{"formula": "strontium beryllium nitride SrBe2N2", "sg": "I4/mcm, #140", "case": "gap: G0W0, wavelength: 1310, height: 262", "xc": "MPB, on r2SCAN with the gap of G0W0 from r2SCAN", "minimum pitch between two waveguides at 1310 nm [nm]": 1975}
{"formula": "Ca2Hf3O8", "sg": "C2/m", "xc": "r2SCAN0, of the electrons alone, at long wavelengths", "refractive index anisotropy (Δn)": 0.159, "index of refraction (n)": 1.815}